According to HISS + one-dimensional multiphonon theory with HSE06 coupling, an In$_{\mathrm{P}}$ center in ZB indium phosphide (net spin 1 μB at charge -1 and 0 μB at charge -2) (remark: depends on where the coupling is taken; such values missed their lab check badly, and real capture can be far faster) has an electron capture cross section by direct multiphonon emission at 300 K for the defect in charge state -1 of 2e-18 cm².
According to HSE06 + one-dimensional multiphonon theory, Va$_{\mathrm{Ga}}$-Zn$_{\mathrm{Ga}}$ in hexagonal gallium nitride (net spin 3 μB at charge -1 and 2 μB at charge -2) (remark: the spin is unsure; the pair isn't bound at some charges; from an extrapolated curve; other routes probably dominate; such values missed their lab check badly, and real capture can be far faster) has an electron capture cross section by direct multiphonon emission at 300 K for the defect in charge state -1 of 2e-23 cm², an electron capture cross section by direct multiphonon emission at 150 K for the defect in charge state -1 of 1.9e-24 cm², an electron capture cross section by direct multiphonon emission at 450 K for the defect in charge state -1 of 1.3e-22 cm², a direct multiphonon electron capture coefficient at 300 K for the defect in charge state -1 of 5.2e-16 cm³/s and an E$_σ$ for electron capture near 300 K, initial charge state q = -1 of 0.11 eV.
According to HSE06 + one-dimensional multiphonon theory, Ti on Al's site in wurtzite AlN (P63mc) (net spin 0 μB at charge +1 and 1 μB at charge 0) (remark: from an extrapolated curve; other routes probably dominate; such values missed their lab check badly, and real capture can be far faster) has an electron capture cross section by direct multiphonon emission at 300 K for the defect in charge state +1 of 5.1e-19 cm², an electron capture cross section by direct multiphonon emission at 150 K for the defect in charge state +1 of 7.7e-19 cm², an electron capture cross section by direct multiphonon emission at 450 K for the defect in charge state +1 of 6e-19 cm², a direct multiphonon electron capture coefficient at 300 K for the defect in charge state +1 of 1.1e-11 cm³/s and an E$_σ$ for electron capture near 300 K, initial charge state q = +1 of 0.00 eV.
According to DD-r2SCAN + one-dimensional multiphonon theory with HSE06 coupling, a Va$_{\mathrm{Ti}}$ center in rutile titanium dioxide (net spin 2 μB at charge 0 and 1 μB at charge -1) (remark: one charge is never the lowest (negative U); one vibration describes it poorly; depends on the cell's size; the host also self-traps holes; from an extrapolated curve; other routes probably dominate; such values missed their lab check badly, and real capture can be far faster) has a hole-capture cross section of the -1 charge state at 300 K, direct multiphonon process of 1.1e-14 cm².
According to DD-r2SCAN + one-dimensional multiphonon theory with HSE06 coupling, Va$_{\mathrm{In}}$-Ga$_{\mathrm{Zn}}$ in IGZO (No. 10) (with its cations ordered, on the In site with 6 O neighbours at a mean 2.19 Å, net spin 2 μB at charge 0 and 1 μB at charge -1) (remark: one charge is never the lowest (negative U); the same atoms are lower as another defect; from an extrapolated curve; such values missed their lab check badly, and real capture can be far faster) has an electron capture cross section by direct multiphonon emission at 300 K for the defect in charge state 0 of 1e-18 cm².
According to DD-r2SCAN + one-dimensional multiphonon theory with HSE06 coupling, Si$_{\mathrm{i}}$-Sb$_{\mathrm{Si}}$ in diamond cubic silicon (net spin 0 μB at charge +1 and 1 μB at charge 0, in a metastable form at charge +1 and 0) (remark: from an extrapolated curve; other routes probably dominate; such values missed their lab check badly, and real capture can be far faster) has an electron capture cross section by direct multiphonon emission at 300 K for the defect in charge state +1 of 2.5e-15 cm².
At the HISS + one-dimensional multiphonon theory with HSE06 coupling level, N on C's site next to a vacancy of C in 4H-SiC (P63mc) (on the hexagonal site of C and the quasi-cubic site of C, net spin 0 μB at charge +1 and 1 μB at charge 0, in a metastable form at charge 0) (remark: from an extrapolated curve; other routes probably dominate; such values missed their lab check badly, and real capture can be far faster) shows an electron capture cross section by direct multiphonon emission at 300 K for the defect in charge state +1 of 4.5e-16 cm².
At the DD-r2SCAN + one-dimensional multiphonon theory with HSE06 coupling level, a Ti$_{\mathrm{Si}}$ center in sinoite (disilicon dinitride oxide) (net spin 1 μB at charge -1 and 2 μB at charge -2) (remark: one charge is never the lowest (negative U); depends on where the coupling is taken; such values missed their lab check badly, and real capture can be far faster) shows an electron capture cross section by direct multiphonon emission at 300 K for the defect in charge state -1 of 2.6e-22 cm².
At the DD-r2SCAN + one-dimensional multiphonon theory with HSE06 coupling level, an Os$_{\mathrm{In}}$ center in bixbyite indium(III) oxide (on the In site with 6 O neighbours at a mean 2.18 Å, net spin 3 μB at charge +2 and 2 μB at charge +1) (remark: from an extrapolated curve; near or past the s-wave limit, so it only shows fast capture; depends on where the coupling is taken; such values missed their lab check badly, and real capture can be far faster) shows an electron capture cross section by direct multiphonon emission at 300 K for the defect in charge state +2 of 2.1e-13 cm².
At the r2SCAN + one-dimensional multiphonon theory with HSE06 coupling level, Pt on Al's site in alpha-Al2O3 (R-3c) (net spin 0 μB at charge +1 and 1 μB at charge 0) (remark: the carrier changes its orbital on the way; such values missed their lab check badly, and real capture can be far faster) shows a hole-capture cross section of the 0 charge state at 300 K, direct multiphonon process of 1.3e-21 cm².
According to DD-r2SCAN + one-dimensional multiphonon theory with HSE06 coupling, an Y$_{\mathrm{Ge}}$ center in α-quartz germania (net spin 2 μB at charge +1 and 1 μB at charge 0) (remark: it has rearranged away from the named sites; the same atoms are lower as another defect; the spin is unsure; a real capture probably passes through an excited state; one vibration describes it poorly; from an extrapolated curve; such values missed their lab check badly, and real capture can be far faster) has a hole-capture cross section of the 0 charge state at 300 K, direct multiphonon process of 1e-17 cm².
According to DD-r2SCAN + one-dimensional multiphonon theory with HSE06 coupling, a Li$_{\mathrm{C}}$ center in carbon (No. 227) (net spin 2 μB at charge +1 and 3 μB at charge 0) (remark: the spin is unsure; other routes probably dominate; depends on where the coupling is taken; such values missed their lab check badly, and real capture can be far faster) has a hole-capture cross section of the 0 charge state at 300 K, direct multiphonon process of 1.3e-24 cm².
At the r2SCAN + one-dimensional multiphonon theory with HSE06 coupling level, a P$_{\mathrm{O}}$ center in monoclinic gallium(III) oxide (on the O site with 3 Ga neighbours at a mean 1.87 Å, net spin 1 μB at charge +2 and 0 μB at charge +1, in a metastable form at charge +2) (remark: one charge is never the lowest (negative U); other routes probably dominate; such values missed their lab check badly, and real capture can be far faster) shows an electron capture cross section by direct multiphonon emission at 300 K for the defect in charge state +2 of 4.9e-21 cm².
According to r2SCAN + one-dimensional multiphonon theory with HSE06 coupling, a vacancy of Zn in zinc-blende ZnSe (F-43m) (net spin 1 μB at charge -1 and 0 μB at charge -2) (remark: from an extrapolated curve; other routes probably dominate; such values missed their lab check badly, and real capture can be far faster) has a hole-capture cross section of the -2 charge state at 300 K, direct multiphonon process of 5.3e-17 cm².
According to HSE06 + one-dimensional multiphonon theory, H$_{\mathrm{i}}$-Ge$_{\mathrm{Si}}$ in β-silicon nitride (net spin 1 μB at charge -2 and 0 μB at charge -3, in a metastable form at charge -2) (remark: it has rearranged away from the named sites; one charge is never the lowest (negative U); the pair isn't bound at some charges; the repulsion is overstated; such values missed their lab check badly, and real capture can be far faster) has an electron capture cross section by direct multiphonon emission at 300 K for the defect in charge state -2 of 1.5e-20 cm², an electron capture cross section by direct multiphonon emission at 150 K for the defect in charge state -2 of 4.7e-22 cm², an electron capture cross section by direct multiphonon emission at 450 K for the defect in charge state -2 of 7.1e-20 cm², a direct multiphonon electron capture coefficient at 300 K for the defect in charge state -2 of 2.1e-13 cm³/s and an E$_σ$ for electron capture near 300 K, initial charge state q = -2 of 0.11 eV.
At the r2SCAN + one-dimensional multiphonon theory with HSE06 coupling level, a C$_{\mathrm{O}}$ center in hexagonal lanthana (net spin 2 μB at charge +2 and 1 μB at charge +1) (remark: one charge is never the lowest (negative U); the host also self-traps holes; such values missed their lab check badly, and real capture can be far faster) shows a hole-capture cross section of the +1 charge state at 300 K, direct multiphonon process of 7.7e-23 cm².
According to HSE06 + one-dimensional multiphonon theory, an Ag$_{\mathrm{Sn}}$ center in rutile tin dioxide (net spin 1 μB at charge 0 and 2 μB at charge -1) (remark: such values missed their lab check badly, and real capture can be far faster) has an electron capture cross section by direct multiphonon emission at 300 K for the defect in charge state 0 of 1.1e-17 cm², an electron capture cross section by direct multiphonon emission at 150 K for the defect in charge state 0 of 1.1e-17 cm², an electron capture cross section by direct multiphonon emission at 450 K for the defect in charge state 0 of 1.2e-17 cm², a direct multiphonon electron capture coefficient at 300 K for the defect in charge state 0 of 2.6e-10 cm³/s and an E$_σ$ for electron capture near 300 K, initial charge state q = 0 of 0.00 eV.
At the HISS + one-dimensional multiphonon theory with HSE06 coupling level, a N$_{\mathrm{O}}$ center in monoclinic zirconium dioxide (No. 14) (on the O site with 4 Zr neighbours at a mean 2.21 Å, net spin 1 μB at charge 0 and 0 μB at charge -1, in a metastable form at charge 0) (remark: one charge is never the lowest (negative U); the host also self-traps holes; other routes probably dominate; such values missed their lab check badly, and real capture can be far faster) shows a hole-capture cross section of the -1 charge state at 300 K, direct multiphonon process of 4.6e-17 cm².